PET-OMAD-S (machine-learned potential) predicts that Cd₄SSe₃ (space group Cm, #8) has an enthalpy of formation of -0.6 eV/atom. In experiments on ZrO2 (P21/c), the formation enthalpy is -1100.6 kJ/mol (baddeleyite). DFT-PBE gives monoclinic zirconium oxide (remark: doubtful: it includes the strain energy of another functional's geometry) an enthalpy of formation of -3.5 eV/atom. MACE-MPA-0 (machine-learned potential) predicts that MgCdZnTe3 (space group P3m1) has an enthalpy of formation of -0.6 eV/atom. PBE+D3(BJ) predicts that C₃Ge₂Si₄Sn (space group P3m1, #156) (remark: doubtful: it includes the strain energy of another functional's geometry) has an enthalpy of formation of 0.4 eV/atom. DFT-PBE gives B₈HfNbTaTi (space group Pmmm, #47) (remark: doubtful: it includes the strain energy of another functional's geometry) an enthalpy of formation of -0.9 eV/atom. DFT (LDA) gives indium gallium nitride (In₂GaN₃) (space group P3m1, #156) an enthalpy of formation of -0.3 eV/atom. DFT-PBEsol predicts that yttrium scandium tantalum oxide (YScTa₂O₈) (space group P2, #3) has an enthalpy of formation of -3.3 eV/atom. DFT-PBEsol predicts that Sb₄SeTe₅ (space group C2/m, #12) has an enthalpy of formation of -0.1 eV/atom. DFT-PBE predicts that NbVP2 (space group Imm2) has an enthalpy of formation of -0.9 eV/atom. PET-OMAD-S (machine-learned potential) predicts that BrCl₅Cs₂PbSn (space group P4/mmm, #123) has an enthalpy of formation of -1.5 eV/atom. DFT-PBEsol gives InAlS2O (space group C2) an enthalpy of formation of -1.2 eV/atom. MACE-MPA-0 (machine-learned potential) gives strontium calcium titanium oxide (SrCaTi₂O₆) (space group I4̄2m, #121) an enthalpy of formation of -3.3 eV/atom. DFT-PBEsol predicts that IrSbTe (space group Pca21) (remark: doubtful) has an enthalpy of formation of -0.4 eV/atom. rSCAN gives Zn3CdTeSe2S (space group Cm) (remark: doubtful: it includes the strain energy of another functional's geometry) an enthalpy of formation of -0.7 eV/atom. PET-OMat-S (machine-learned potential) predicts that manganese iron phosphide (MnFeP₂) (space group Pmn2₁, #31) has an enthalpy of formation of -0.6 eV/atom. SCAN predicts that Al₄As₅In₂P (space group Pm, #6) (remark: doubtful: it includes the strain energy of another functional's geometry) has an enthalpy of formation of -0.5 eV/atom. revPBE+D3(BJ) gives In₄PSb₃ (space group P4̄3m, #215) an enthalpy of formation of 0.0 eV/atom. DFT-PBEsol predicts that NBT (NaBiTi₂O₆) (space group C2/m, #12) (remark: doubtful: it includes the strain energy of another functional's geometry) has an enthalpy of formation of -2.5 eV/atom. DFT-PBEsol predicts that In₂PSb (space group P3m1, #156) has an enthalpy of formation of -0.1 eV/atom. DFT (LDA) gives Br₂ClF₇Na₈Tl₂ (space group Pm, #6) (remark: doubtful: it includes the strain energy of another functional's geometry) an enthalpy of formation of -2.3 eV/atom. PET-MAD-S 1.6+D3(BJ) (machine-learned potential) predicts that a freestanding sheet of β-gallium(II) selenide (1 layer) has an enthalpy of formation of -0.6 eV/atom. r²SCAN+rVV10 predicts that ZrCo6Si4Ge2 (space group P3m1) (remark: doubtful: it includes the strain energy of another functional's geometry) has an enthalpy of formation of -0.4 eV/atom. DFT-PBEsol predicts that Si3GeO8 (space group P3) has an enthalpy of formation of -2.4 eV/atom. DFT-PBE gives GeO₄Si (space group Pmmm, #47) an enthalpy of formation of -2.1 eV/atom. DFT-PBEsol predicts that Ba2ZrTaO6 (space group Fm-3m) has an enthalpy of formation of -3.2 eV/atom. DFT-r2SCAN gives the Pt-Hg-Ga-Pb compound PtHg₂GaPb₂ (space group R3̄m, #166) (remark: doubtful: it includes the strain energy of another functional's geometry) an enthalpy of formation of 0.0 eV/atom. DFT-PBE gives tantalum niobium molybdenum selenide (TaNbMo₂Se₈) (space group Pmm2, #25) (remark: doubtful: it includes the strain energy of another functional's geometry) an enthalpy of formation of -0.7 eV/atom. WC gives yttrium scandium gallium nitride (YScGa₄N₆) (space group Cm, #8) (remark: doubtful: it includes the strain energy of another functional's geometry) an enthalpy of formation of -0.9 eV/atom. DFT-PBE predicts that scheelite-type yttrium vanadate (space group I4₁/a, #88) has an enthalpy of formation of -3.0 eV/atom. SevenNet-l3i5 (machine-learned potential) gives Zr2SnGeO8 (space group Immm) an enthalpy of formation of -2.4 eV/atom. vdW-DF-cx gives Ru2GeSi (space group P21) (remark: doubtful: it includes the strain energy of another functional's geometry) an enthalpy of formation of -0.4 eV/atom. PET-OMat-S (machine-learned potential) gives cadmium magnesium zinc selenide (Cd₂MgZnSe₄) (space group Pm, #6) an enthalpy of formation of -0.8 eV/atom.